r²SCAN gives an O atom (bonded to 1 In, 1 Ga and 1 Zn; 3.63 Å from the defect) at an O vacancy holding one H (charge +1; as H on metal; the missing O was bonded to 2 Ga and 1 Zn; nearest metals Ga at 1.9 Å, Zn at 2.7 Å, Ga at 3.1 Å, Zn at 3.2 Å and Ga at 3.3 Å) in low-density amorphous structure of InGaZnO4 at 5.24 grams per cubic centimetre (remark: not checked against measurements; a learned potential made the glass; without the cell's charged background, about 0.2 eV higher per unit of positive charge; with the core hole its sign may differ) an initial-state O 1s binding-energy shift (relative to its element's mean in the defect-free film) of 0.68 eV and an initial-state O 1s binding-energy shift (relative to the same atom without the defect) of 0.12 eV.